{"formula": "HCl-induced splitting of the Si–N bond in a water-solvated silicon nitride cluster (Si(NH2)3-N(SiH3)2)", "case": "3 further explicit waters, etchant at 1 mol/L, its parts already together, direct path with no adduct", "xc": "ωB97M-V/SMD//B3LYP-D4", "remark": "this method missed its lab check", "electronic energy of the reactant complex relative to the isolated reactants [kJ mol⁻¹]": -84.0, "electronic energy of the transition state relative to the separated reactants (Si-Cl forms and Si-N breaks) [kJ/mol]": 2.0, "electronic energy of the exit-channel complex relative to the separated-reactant asymptote [kJ mol⁻¹]": -99.8}
{"formula": "elementary step CH2C* + O* → CHC* + OH* on W(110)", "xc": "r2SCAN+rVV10//rev-vdW-DF2", "remark": "not checked against measurements", "energy change of the surface reaction, each species adsorbed on its own [eV]": 0.09}
{"formula": "HfO2 with the monoclinic P21/c structure and dual cation substitution by Ca (6.25%) and Mo (6.25%)", "case": "stress-free, one quasi-random Hf28Ca2Mo2O64 cell", "xc": "HSE06 on r2SCAN+rVV10 geometries", "remark": "not checked against measurements", "theoretical energy gap (counting any defect levels) [eV]": 3.00}
{"formula": "thermal ALD of RuAl on Al-terminated RuAl(100) from Ru(Me-amd)2(CO)2, then Al(CH3)3, then H2", "case": "doses: 10 Pa for 2 s then 100 Pa for 10 s then 100 Pa for 10 s, with 5 s purges, Me-amd: N,N'-dimethylacetamidinate", "xc": "a mean-field microkinetic model on r2SCAN+rVV10//rev-vdW-DF2 (worse than guessing on published processes)", "remark": "this model missed its lab check; depends on steps whose barriers are unknown; growth from the precursor alone may be false; the precursor already loosens a ligand as it lands; the model has no sink for the precursor's carbon, so any that stays limits growth; no growth of RuAl, with solid AlN favoured; that may be false, as this functional puts deposition too far uphill; the co-reactant alone keeps depositing its own metal; not yet steady", "net areal density of Al atoms added per cycle at 300 °C [atoms/nm²]": 0.67, "net areal density of Ru atoms added per cycle at 300 °C [atoms/nm²]": 0.00}